Simulation summary

formula  space group  system  functional  remark  result
(010) monoclinic In2N4ScY surface  P21/m  t_film = 6.6 Å  HISS  -  IP 4.87 eV
In3Pt2  -  (0001) surface slab, ~11 Å thick, outermost In replaced by Ga  LDA  doubtful  electron work function 5.00 eV